{"compound": "amorphous SiO₂ with 4.1 OH/nm²", "system": "inhibitor layer of (dimethylamino)dimethyl(octyl)silane (bound by SiMe2(nOct)(NMe2) + H* → SiC10H23* + C2H7N), 1.45 nm² cell, 0.7 molecules per nm²", "method": "r²SCAN+rVV10", "remark": "one patch of a glass that a learned potential made; the slab has a lower form", "van der Waals footprint of the molecules as a fraction of the surface area": 0.48, "diameter of the largest opening between the molecules [Å]": 6.3, "mean h_top of the molecules, measured from the surface [Å]": 3.7}
{"compound": "clean (110) facet of Mo", "system": "inhibitor layer of butylphosphonic acid (bound by BuPO3H2 → PC4H10O3* + ½ H2), 1.54 nm² cell, 0.7 molecules per nm²", "method": "r²SCAN+rVV10", "van der Waals footprint of the molecules as a fraction of the surface area": 0.24, "diameter of the largest opening between the molecules [Å]": 8.8, "mean h_top of the molecules, measured from the surface [Å]": 5.7}